Calculated properties

periodic (111) heterostructure of alternating B1-phase MgO and ZnO layers, R$\bar{3}$m phase, 1/1 cation-layer periodicity, no external stress | G0W0@PBEsol on r²SCAN+rVV10 geometries (remark: not checked against measurements) | computed energy band gap 4.94 eV
Ge(100)-p(2×2) (clean, buckled dimers), band of the rock of CH3 bonded to N (mixed with the antisymmetric N-C stretch of CH3 bonded to N; the 4th highest in wavenumber of 4 such; one mode per cell) at the reacting site after the step SiMe3(NMe2) → SiMe3* + NMe2*, 1.3 nm² supercell | r²SCAN+rVV10 (remark: the product may have lower forms) | contribution of the assigned motion to the band 67 %
clean InN(000-1)-2×2 with In adatoms, reaction CH4(g) → CH3* + H* (dissociative adsorption; CH3 goes to the In adatom and H to the N rest atom) at an adatom and the nearest rest atom (bare In and bare N), 1.30 nm² cell | r²SCAN+rVV10 (remark: not checked against measurements) | precursor-state adsorption energy before reaction (negative = bound) -0.20 eV | reaction energy from separated reactants to product -2.28 eV
orthorhombic N2 O1 Si2 (Cmc2$_1$, No. 36), Co incorporated on the Si sublattice (Co$_{Si}$), total magnetization (μB): 6 for q = +1, 5 for q = 0 | DD-r²SCAN | ΔQ (+1/0) 2.07 amu^½ Å | largest atom displacement on changing charge state, +1/0 0.20 angstrom
reaction NiCl2* + Si* → NiCl* + SiCl* on Ni/Si-terminated NiSi(111) precovered with 2.6 Si per nm², 1.16 nm² surface supercell | r²SCAN+rVV10//rev-vdW-DF2 (remark: the same calculation in rev-vdW-DF2 missed its lab check on clean surfaces' barriers; it may split as it lands) | energy barrier measured from the isolated adsorbed reactants 0.45 eV
hexagonal C1 Si1 (P6$_3$mc, No. 186), Ta_Si at the Si core of the basal-plane 30° Shockley partial dislocation, 4H polytype, Burgers vector 1/3⟨1-100⟩, line along ⟨11-20⟩, glide plane (0001), core structure: glide set, with its core atoms paired along the line, one defect per 12.3 Å of line | DFT (r2SCAN) | d$_{NN}$(Ta), bulk, q = +1 2.02 angstrom | Löwdin atomic charge on Ta in the bulk (q = +1) 1.27 e
the gas-phase dissociative ionization e⁻ + Mg(NHMe)(NEtMe) → Mg(NEtMe)⁺ (rearranged) + NHMe + 2 e⁻ | B2GP-PLYP-D3(BJ)//ωB97X-D3(BJ) (remark: not checked against measurements) | reaction threshold energy from thermochemistry at 0 K 9.80 eV
OH⁻-induced splitting of Cd(OH)(H$_2$O)$_2$-TeH (CdTe model cluster) at its Cd–Te bond under aqueous conditions, microsolvated by 3 additional H2O, c(etchant) = 1 mol/L, bond hydrolysis | ωB97M-V/C-PCM//B3LYP-D4 (remark: this method missed its lab check; the change with temperature is unreliable; the metal has fewer neighbors than in many solids, so may react far more easily than its film; the metal may hold too few waters; ωB97M-V's barriers on metals are below measured ones) | decadic logarithm of the Eyring–Polanyi rate per bond in s⁻¹ at 80 °C with etchant at 1 mol dm⁻³ 2.8
cation–anion codoped Pca2₁ Hf$_{0.5}$Zr$_{0.5}$O$_2$ (Y on 6.25% of cation sites, H on 3.12% of anion sites), zero external stress, one Hf$_{15}$Zr$_{15}$Y$_2$O$_{62}$H$_2$ SQS supercell, one domain, index 1 for the long axis and 3 for the polar axis, pointing along P relative to fluorite | DFT (PBEsol) (remark: not checked against measurements) | e$_{33}$ -1.36 C/m² | e$_{31}$ -1.33 C/m² | e$_{32}$ -1.50 C/m² | e$_{15}$ -0.18 C/m² | e$_{24}$ 0.68 C/m²
amorphous mixed oxide of indium, gallium and zinc in the atomic proportions 1:1:2, In atom (bonded to 5 O and 1 H; to 6 O without the defect; 1.87 Å from the defect) at interstitial H (charge -1; as H on metal; nearest metals Zn at 1.6 Å, In at 1.9 Å, Ga at 2.5 Å, Ga at 3.0 Å and Ga at 3.4 Å) | DFT (r2SCAN) (remark: not checked against measurements; a learned potential made the glass; usually not the lowest form at this charge; includes a lasting rearrangement of the glass; without the cell's charged background, about 0.2 eV higher per unit of positive charge; with the core hole its sign may differ) | initial-state ΔBE(In 1s) vs. the In mean in the defect-free film 0.08 eV | In 1s binding energy shift in the initial-state approximation, relative to the same atom without the defect 0.36 eV
MgCl$_2$(10$\bar{1}$4), reaction Mg* + 2 Cl* + 2 H2O(g) → Mg vacancy + Mg(OH)2(g) + 2 HCl(g) at a top Mg atom (originally bonded to 5 Cl), surface unit cell of 1.56 nm² | rev-vdW-DF2//r²SCAN+rVV10 (remark: r2SCAN+rVV10 missed its lab check on which materials etch) | ΔE$_{overall}$ per atom removed 4.70 eV
gaseous SiF(OMe)3, name: fluorotrimethoxysilane | binary-encounter-Bethe (BEB) theory on Hartree-Fock orbitals with an ωB97M-V threshold (remark: this method missed its lab check) | maximum total electron-impact ionization cross section 15.5 Å²
wurtzite ZnO with In on 12.5% of the cation sites and compensating vacancies on 6.25% of the cation sites, stress-free, one quasi-random Zn39In6O48 cell, uniform polarization reversal through the layered hexagonal structure | DFT (r2SCAN) (remark: not checked against measurements) | ferroelectric switching barrier 62.0 meV per formula unit | energy of the switched state relative to the initial state, with the dopant sites unchanged 7.8 meV per formula unit | ½ΔP on switching, c-axis component 66.4 μC/cm2
elementary step SiH$_2$Cl$_2$* → SiH$_2$Cl* + Cl* on NiSi$_2$(111) (Si termination) with PF$_3$ pre-adsorbed at 1.7 per nm², 1.15 nm² surface supercell | rev-vdW-DF2 (remark: this method missed its lab check on clean surfaces' barriers; only an estimate, as no saddle converged) | ΔΔE_TS (covered − clean, each vs. gas phase) -0.12 eV
solid W(C5H4tBu)2Cl2, molecular crystal, space group P21, hypothetical packing copied from the Mo analogue | rev-vdW-DF2 (remark: this method missed its lab check on differences between like compounds; melting and decomposition are ignored; this method overstates metal-organics' vapor pressures, on average over tenfold; this functional's sublimation energies depend on the pseudopotentials) | decadic logarithm of the saturation pressure p$_{sat}$ in Pa at 25 °C -8.2 | decadic logarithm of the saturation pressure p$_{sat}$ in Pa at 200 °C 0.9 | decadic logarithm of the saturation pressure p$_{sat}$ in Pa at 250 °C 2.3 | decadic logarithm of the saturation pressure p$_{sat}$ in Pa at 300 °C 3.5 | solid–vapour equilibrium temperature at 1 Torr 515 K
cation-codoped polar orthorhombic Hf$_{0.5}$Zr$_{0.5}$O$_2$ containing Sr (6.25% of cation sites) and Ta (12.5% of cation sites), at zero stress, one Hf$_{13}$Zr$_{13}$Ta$_4$Sr$_2$O$_{64}$ SQS realization, spatially uniform switching, roles of polar and spacer layers exchanged | DFT (r2SCAN) (remark: the same calculation in r2SCAN+rVV10 missed its lab check; another path to the same state is lower; real films switch at far lower fields) | intrinsic switching field from the maximum slope of the energy path, forward 6.6 MV/cm | intrinsic E$_c$ from the steepest slope of the path (backward) 10.5 MV/cm
cubic Mo (Im$\bar{3}$m, No. 229), decohesion at a (100) layer of palladium atoms substituting for molybdenum, 1 Pd per 4 primitive in-plane unit cells (planar density 2.52 × 10¹⁴ cm⁻²), electrically neutral cell, fracture plane between layers initially 1.58 Å apart | RPBE on rescaled r²SCAN geometries (remark: the same calculation in r2SCAN missed its lab check; may be of another magnetic state) | relaxed ΔW$_{sep}$ per Pd atom (bulk-to-surface E$_{seg}$, negative if embrittling) -2.33 eV | relative change in relaxed cleavage energy compared with the pristine crystal -15.5 %
Mg/Si co-doped rocksalt Al$_{0.75}$Sc$_{0.25}$N with 4.17% Mg and 4.17% Si on the cation sites, zero pressure, one Al$_{32}$Sc$_{12}$Si$_2$Mg$_2$N$_{48}$ SQS | r²SCAN+rVV10 (remark: not checked against measurements) | a lattice parameter 4.173 angstrom
bare monoclinic ZrO2(-111), Si atom (bonded to 3 H and Si) of intact adsorbed Si2H6, coverage 0.75 per nm² | r²SCAN+rVV10 (remark: at best metastable, as a reacted form is lower) | minimum bond distance r$_{min}$(Si–H) 1.49 angstrom | distance from Si to its farthest bonded H neighbor 1.52 angstrom | d_Si-Si 2.40 angstrom | height relative to the topmost heavy atom of the surface before adsorption 2.0 angstrom
Mg-Sn co-doped wurtzite GaN with 12.5% Mg and 12.5% Sn on the cation sites, zero pressure, one Ga$_{36}$Mg$_6$Sn$_6$N$_{48}$ SQS | DFT (r2SCAN) (remark: not checked against measurements) | electromechanical coupling coefficient k_t² 2.8 %
Zn-segregated Ru(0001)/TiN(001) coincidence interface, most open Ru site, solute density 1/1.01 nm⁻², coincidence cell 16:11, twist 4.3°, ε(TiN) = 3.1%, -0.2% | DFT (r2SCAN) (remark: not checked against measurements; an idealized interface, with no sites tried inside the TiN) | impurity segregation energy with respect to the substitutional position in bulk Ru (negative = attractive) -0.44 eV
trigonal N1 V2 (P$\bar{3}$1m, No. 162), In incorporated on the vanadium sublattice (In$_{V}$) | DFT (r2SCAN) | q$_{Bader}$(In) 0.35 e | μ(In) 0 μ_B | V$_{rel}$ 8.2 Å^3 | shortest indium-nitrogen distance 2.20 angstrom | shortest indium-vanadium distance 2.71 angstrom
B-Nb$_2$O$_5$, Ba incorporated on the Nb sublattice (Ba$_{Nb}$) | DD-RSH-CAM | spectral width of the emission at T = 300 K (h⁺ capture, initial q = -1) 0.85 eV
amorphous mixed oxide of indium, gallium and zinc in the atomic proportions 1:3:6, Zn atom (neighbours O at 1.86 and 1.86 Å; H at 1.58 Å; nearest metal Zn at 2.99 Å; 1.58 Å from the defect) at an O vacancy holding one H (charge +1; as H on metal; the missing O was bonded to 1 Ga and 3 Zn; nearest metals Zn at 1.7 Å, Zn at 2.1 Å, Ga at 2.7 Å, Zn at 2.7 Å and Ga at 3.5 Å) | HSE06 ΔSCF on r²SCAN geometries (remark: not checked against measurements; a learned potential made the glass; without the cell's charged background, about 0.2 eV higher per unit of positive charge) | core-electron binding energy shift ΔCEBE of Zn 2p from the Zn mean in the defect-free film 0.69 eV